First-principles data

* Re2SSeTe2, Po substituting for S in a sheet, 1 in 6: r2SCAN meta-GGA (remark: doubtful) electron affinity χ 4.00 eV
* Ag3KO6Rb2 (space group P2/m): DFT (PBEsol) (remark: doubtful) average ε∞ 5.017, static refractive index n(0) averaged over directions 2.240
* AlO4Sr2 (space group I4/mmm), (001)-oriented surface, film 12.4 angstroms in thickness: HISS calculated energy gap 0.00 eV
* Br2HLa (space group P6_3/mmc), atomically thin sheet, 3L: rev-vdW-DF2 ionisation energy 7.19 eV
* Al3BaZn (space group I-4m2), (100)-oriented surface, film 6.7 angstroms in thickness: HSE06 hybrid DFT near-Fermi-level density of states (DOS, window half-width ≈ 0.2 eV) 0.507 states/eV per atom
* SSeZr (space group Cmc2_1): GW (G₀W₀@PBEsol) calculated energy gap 1.38 eV [measured: SSeZr (P-3m1): band gap 1.46 eV (single crystal, n-type, approximate)]
* SnGe3Si (space group R3m), Sb substituting for Sn (site 1 of 2), 1 in 6: DFT (PBEsol) (remark: doubtful: it relaxed to a cell whose proportions differ from the given one's by over 8%) near-Fermi-level density of states (DOS, window half-width ≈ 0.4 eV) 0.201 states/eV per atom
* Pd6TeS (space group Amm2): HSE06 hybrid DFT (remark: doubtful: it relaxed to a cell whose proportions differ from the given one's by over 8%) average volume per atom 16.9 A^3/atom
* Pb7Se6Te (space group C2/m): PET-OMAD-S (machine-learned potential) average volume per atom 29.2 A^3/atom
* Te3V (space group P2_1/m): vdW-DF-C09 net spin moment 0.13 μB/atom
* Y5SiSe5 (space group C2/m), (100) surface, 12.1 Å film: PET-MAD-S 1.6 (machine-learned potential) surface energy per unit area 1.21 J m-2
* Ca2H3Br (space group P-3m1), (11-20) surface, 11.6 Å film: DFT-LDA ionisation energy 3.62 eV